Simulation summary

formula  system  functional  remark  log10 of the backward rate constant in s⁻¹ (300 °C, per site at unit coverages)
fragmentation of surface-bound SiHN(C(CH3)(NCH(CH3)2))(CH(CH3)2) into the adsorbates N,N'-diisopropylacetamidinate and SiH on the nickel/silicon-terminated (111) face of NiSi  iPr-amd: N,N'-diisopropylacetamidinate  harmonic transition-state theory on rev-vdW-DF2  this method missed its lab check on barriers; the saddle has no imaginary mode on a rigid slab  1.4
the reaction RuCl(CO)3* + AlH3Cl* → RuHCl(CO)3* + AlH2Cl* on Ru(0001)  -  harmonic transition-state theory on r²SCAN+rVV10//rev-vdW-DF2  the same calculation in rev-vdW-DF2 missed its lab check on barriers; a ligand is bound by another atom than usual; only an estimate, as no saddle converged  7.3
the reaction SiI3* → SiI2* + I* on Si-terminated TiSi(210) (axes b < c < a)  -  harmonic transition-state theory on rev-vdW-DF2  this method missed its lab check on barriers; a bond is so stretched that an adsorbate may be little more than its pieces; further bonds break past the saddle  8.1
bond scission of adsorbed MoOI2 that gives MoOI* and I* on molybdenum (111)  -  harmonic transition-state theory on optB88-vdW//rev-vdW-DF2  the same calculation in rev-vdW-DF2 missed its lab check on barriers  9.3